| crystal | system | functional | remark | result |
|---|---|---|---|---|
| intermediate of the gas-phase ligand exchange Rh(EtCp)(cod) + Al(CH3)3 → Rh(CH3)(cod) + Al(EtCp)(CH3)2 | singlet, with both the old and the new bonds; cod: 1,5-cyclooctadiene | ωB97M-V//ωB97X-D3(BJ) | not checked against measurements | relative enthalpy ΔH at 298 K (isolated reactants taken as zero) 25.3 kJ mol⁻¹ |
| gallium mononitride | point defect F_N, charge state 0, optimized geometry with off-center F, similar to an interstitial-vacancy complex | HSE06 (partly with r²SCAN force constants) + T-matrix | not checked against measurements; rough, as an atom is too loosely held to be harmonic | minimum resonant phonon-scattering frequency, sharp or broad, from the phase shifts δ(ω) 2.1 THz |
| unmodified ZrO2(001) in the monoclinic phase | ordered monolayer of the phosphonic acid C4H11O3P (R-PO(OH)2 → RPO3H* + H*, R = butyl, H* on a surface anion), 2.48 molecules/nm², 2 per cell | BEEF-vdW on rev-vdW-DF2 geometries | this kind of calculation missed its lab check; such changes were mostly too negative; the surface may rebuild to a lower form; protons moved, so the layer isn't quite the equation's product; includes a rearrangement of the surface | change in work function after coating, taken as the vacuum-level step with band bending neglected -1.64 eV |
| AlN(10-10) surface with every topmost Al capped by one NH2 and every topmost N by one H | Cl atom (bonded to Mo; Cl-Mo 2.31 Å) of intact adsorbed MoO2Cl2, adsorption density 1.08 nm⁻² | r²SCAN on r²SCAN+rVV10 geometries | - | atoms-in-molecules (AIM) charge on Cl in the ground state -0.53 e; Cl Bader charge (core-hole state, incl. hole charge) 0.11 e; adsorbate Bader electron gain in the core-hole state (overstates charge transfer) 0.22 |